First-principles data

Crystal  Symmetry  System  Theory  Remark  Result
SiO2(101) (α-cristobalite, single SiOH: 4.9 nm⁻²)  -  V atom (in Cl2H2O2V; bonded to 2 O and 2 Cl, and to O of the surface) of the adsorbed product of the step O-VOCl2* + H2O → O-VCl2(OH)2* (earlier: VOCl3 binds at O-H and loses Cl as HCl), coverage 0.61 per nm²  PBEsol ΔSCF on r2SCAN+rVV10 geometries  its lab check passed, but had no case like this; its calibration, in a metal, may not carry over; the product may have lower forms; less sure, as electrons probably drifted into a level that the hole pulls down; less sure for a transition metal in a compound  V 2p3/2 core-level binding energy (CLBE, from the surface's pre-adsorption vacuum level, aligned to one measured peak) 523.36 eV
o-HfO2 (Pbcn)  -  clamped to the polar phase's (101) plane at +3% biaxial strain, in its own lowest orientation  LDA  not checked against measurements  smallest pseudocubic lattice constant 4.893 Å; intermediate pseudocubic lattice constant 5.127 Å; long-axis lattice parameter of the pseudocubic cell 5.617 Å
reaction Ti(CH3)(Cp)* → Ti(CH3)* + (Cp)* on Si/Ti-terminated C54-TiSi2(131) (axes a < b < c)  -  -  RPBE//rev-vdW-DF2  this method puts whole depositions too far uphill  ΔEr (each adsorbed species calculated separately) 0.94 eV
diffusion of hydrogen in bulk molybdenum  -  -  rev-vdW-DF2  the same calculation in r2SCAN missed its lab check  Q = E_f + Em (E_f = 0 if no defect must form) 0.16 eV
FeCl2 (10-14) surface  -  top Fe atom (originally bonded to 5 Cl) carrying 1 CH3 (the surface has 1 Cl fewer), 1.50 nm² cell  r2SCAN+rVV10  -  Bader partial charge on the iron atom 1.26 e; net Bader charge of all ligands -0.50 e; outward displacement of the Fe atom -0.05 Å; minimum bond length of the Fe atom to the surface 2.32 Å; number of remaining Fe–surface bonds 3
elemental ruthenium  P63/mmc, no. 194  ordered alloy with Co substituting for 1 of 16 Ru atoms, neutral Ru15Co cell of symmetry P-6m2, in tension along [0001], other stresses relaxed  r2SCAN  -  lateral strain in the [2-1-10] direction at 10% elongation -1.7 %; lateral strain in the [2-1-10] direction at 12.5% elongation -2.1 %
trigonal niobium subnitride  P-31m, no. 162  Pd diffusion via vacancies, on Nb's site, paired with a vacancy of Nb  optB86b-vdW on r2SCAN geometries  the same calculation in r2SCAN missed its lab check  Ea for diffusion at constant cv 2.77 eV
germanium-silicon bond oxidation by an aqueous etchant of H2O2 plus HCl in the GeH2(OH)-SiH3 cluster used to model SiGe  -  3 further explicit waters, etchant at 1 mol/L, its parts already together, multistep oxidation  ωB97M-V/SMD//B3LYP-D4  this method missed its lab check; no saddle was found, so a constrained structure stands in for it  electronic energy of TS2 (Ge-Si bond cleavage) relative to the separated reactants 12.8 kJ mol⁻¹